MnGe4 [Im-3m] by DFT-HSE06 => V/N 19.3 Å3/atom
VZrTi2Ge2 [P-4m2] by DFT-r2SCAN => V/N 16.8 Å3/atom
delafossite CoPdO2 by MACE-MPA-0 (machine-learned potential) => V/N 11.0 Å3/atom
FrK3I4 [Cmmm] by PET-MAD-S 1.6 (machine-learned potential) => V/N 49.6 Å3/atom